Calculated properties

Rb2CuP (Cmcm) was studied in r2SCAN+rVV10, where its nearest neighbours (Cu–P) equals 2.22 Å and its nearest neighbours (Rb–Rb) equals 3.45 Å.

La4Ni3FeO12 (#2) was studied in r2SCAN+U, where its nearest neighbours (Fe–O) equals 1.94 Å, its nearest neighbours (Ni–O) equals 1.94 Å and its nearest neighbours (La–O) equals 2.42 Å.

YPd2Zn2 (#11) was studied in r2SCAN, where its nearest neighbours (Pd–Zn) equals 2.51 Å and its nearest neighbours (Y–Pd) equals 2.93 Å.

Within r2SCAN, Ti3Sn2O10 (#35) is found to have a nearest neighbours (Ti–O) of 1.92 Å and a nearest neighbours (Sn–O) of 2.04 Å.

Bi2S2ICl (Pmm2) was studied in r2SCAN+rVV10, where its nearest neighbours (Bi–Cl) equals 2.78 Å, its nearest neighbours (Bi–S) equals 2.81 Å and its nearest neighbours (Bi–I) equals 3.07 Å.

Within r2SCAN, LaPdGa2Ge (#44) is found to have a nearest neighbours (Ga–Ge) of 2.52 Å, a nearest neighbours (Ga–Ga) of 2.54 Å, a nearest neighbours (Pd–Ga) of 2.55 Å and a nearest neighbours (La–Ge) of 3.26 Å.

CaLa3Pt8 (#160) was studied in r2SCAN, where its nearest neighbours (Pt–Pt) equals 2.73 Å, its nearest neighbours (La–Pt) equals 3.16 Å and its nearest neighbours (Ca–Pt) equals 3.18 Å.

Y5GaS9 (#2) was studied in r2SCAN+rVV10, where its nearest neighbours (Ga–S) equals 2.25 Å and its nearest neighbours (Y–S) equals 2.67 Å.

RuPdPt2 (#123) was studied in r2SCAN, where its nearest neighbours (Ru–Pt) equals 2.69 Å and its nearest neighbours (Pd–Pd) equals 2.74 Å.

Within r2SCAN+rVV10, CuSn2Sb3 (#9) is found to have a nearest neighbours (Cu–Sb) of 2.51 Å and a nearest neighbours (Sn–Sb) of 2.82 Å.

Er5Ni3Al3Ge4 (Pmmn) was studied in r2SCAN, where its nearest neighbours (Ni–Ge) equals 2.42 Å, its nearest neighbours (Ni–Al) equals 2.60 Å and its nearest neighbours (Er–Ni) equals 2.79 Å.

Within r2SCAN, Y3Co2Zn9 (#71) is found to have a nearest neighbours (Zn–Zn) of 2.49 Å, a nearest neighbours (Co–Zn) of 2.51 Å, a nearest neighbours (Y–Zn) of 2.95 Å and a nearest neighbours (Y–Co) of 2.97 Å.

MgNiRuSi (#216) was studied in r2SCAN, where its nearest neighbours (Mg–Ni) equals 2.53 Å, its nearest neighbours (Mg–Ru) equals 2.53 Å and its nearest neighbours (Ni–Si) equals 2.53 Å.

TaVPd4 (C2/m) was studied in r2SCAN, where its nearest neighbours (Ta–Pd) equals 2.72 Å and its nearest neighbours (V–Pd) equals 2.72 Å.

Within r2SCAN, Ca4PdPt3 (#123) is found to have a nearest neighbours (Ca–Pt) of 2.99 Å and a nearest neighbours (Ca–Pd) of 3.02 Å.

Within r2SCAN+rVV10, C15H8O7S (#2) is found to have a nearest neighbours (C–H) of 1.08 Å, a nearest neighbours (C–O) of 1.23 Å, a nearest neighbours (C–C) of 1.34 Å and a nearest neighbours (O–S) of 1.42 Å.

Cs3CaGe2Cl9 (#164) was studied in r2SCAN+rVV10, where its nearest neighbours (Ge–Cl) equals 2.62 Å, its nearest neighbours (Ca–Cl) equals 2.68 Å and its nearest neighbours (Cs–Cl) equals 3.73 Å.

Within r2SCAN, BaCd (#221) is found to have a nearest neighbours (Ba–Cd) of 3.67 Å.

Within r2SCAN+U, KCaPuCl6 (#163) is found to have a nearest neighbours (Ca–Cl) of 2.74 Å, a nearest neighbours (Pu–Cl) of 2.74 Å and a nearest neighbours (K–Cl) of 3.17 Å.

Within r2SCAN, Y8GeSe4S3 (#166) is found to have a nearest neighbours (Y–S) of 2.76 Å, a nearest neighbours (Y–Ge) of 2.78 Å and a nearest neighbours (Y–Se) of 2.92 Å.

Within r2SCAN, Rb3Ag2HgF9 (#164) is found to have a nearest neighbours (Ag–F) of 2.18 Å, a nearest neighbours (Hg–F) of 2.25 Å and a nearest neighbours (Rb–F) of 3.10 Å.

Within r2SCAN, NdMnSbO (P4/nmm) is found to have a nearest neighbours (Nd–O) of 2.37 Å and a nearest neighbours (Mn–Sb) of 2.72 Å.

Within r2SCAN, Ho2RhGe2 (#12) is found to have a nearest neighbours (Rh–Ge) of 2.48 Å and a nearest neighbours (Ho–Ge) of 2.97 Å.

La2CoCuAu (#63) was studied in r2SCAN, where its nearest neighbours (Co–Co) equals 2.33 Å, its nearest neighbours (Co–Cu) equals 2.41 Å, its nearest neighbours (Cu–Au) equals 2.66 Å and its nearest neighbours (La–Co) equals 2.83 Å.

Within r2SCAN+U, Na3Ni2SnO6 (#2) is found to have a nearest neighbours (Ni–O) of 1.95 Å, a nearest neighbours (Sn–O) of 2.04 Å and a nearest neighbours (Na–O) of 2.29 Å.

Within r2SCAN, TiPt2Zn2 (C2/m) is found to have a nearest neighbours (Zn–Zn) of 2.56 Å and a nearest neighbours (Ti–Pt) of 2.65 Å.

TiNi9Sn2 (#123) was studied in r2SCAN, where its nearest neighbours (Ni–Ni) equals 2.51 Å, its nearest neighbours (Ti–Ni) equals 2.51 Å and its nearest neighbours (Ni–Sn) equals 2.59 Å.

MgSO3 (#62) was studied in r2SCAN, where its nearest neighbours (S–O) equals 1.49 Å and its nearest neighbours (Mg–O) equals 2.01 Å.

Within r2SCAN+rVV10, ZrSe2Br2 (P-1) is found to have a nearest neighbours (Se–Se) of 2.32 Å and a nearest neighbours (Zr–Br) of 2.72 Å.

Within r2SCAN, Ta5GeSi2 (#140) is found to have a nearest neighbours (Si–Si) of 2.42 Å, a nearest neighbours (Ta–Si) of 2.57 Å and a nearest neighbours (Ta–Ge) of 2.73 Å.

ZrBe13 (#226) was studied in r2SCAN, where its nearest neighbours (Be–Be) equals 2.12 Å and its nearest neighbours (Zr–Be) equals 2.93 Å.

Within r2SCAN, La2Pd4SbP3 (P-4m2) is found to have a nearest neighbours (Pd–P) of 2.38 Å, a nearest neighbours (Pd–Sb) of 2.61 Å and a nearest neighbours (La–Pd) of 3.23 Å.